* chalcopyrite ZnSiAs$_{2}$, (100)-oriented surface: r2SCAN+rVV10 E$_{surf}$ 1.05 J/m²